DD-PBE0 on HSE06 geometries gives a complex of vanadium incorporated on the Si sublattice and a C-site vacancy in 4H-CSi (4H, charge 0, S = 1/2, hexagonal C and Si sites, approx. Cs symmetry) a total spin population on the C atoms of -0.04 electrons, a total spin population on the Si atoms of -0.09 electrons and a total spin population on the V atoms of 1.13 electrons.